## a Si dangling bond (backed by two Si and one O) near the interface of SiO2 on Si(001) (model 3), 0.7 Å into the Si from interface 2, total charge -1, reaction: Si-H + H in a bond of the channel → bare Si + H2
DFT (r2SCAN) results
remark: one path at one site in one model; the bonds that change differ from those named; the products have a lower arrangement; the same calculation in HSE06 missed its lab check
energy of the final state relative to the neutral dangling bond alone, H2 in the gas and an electron at the conduction edge of Si: 0.89 eV